Formula & Symmetry & Method & N(E) within ~0.2 eV of E$_F$ [states/eV per atom] \\
\hline
tetragonal Mo$_5$Ta$_2$Ti & I4/mmm & WC & 0.690 \\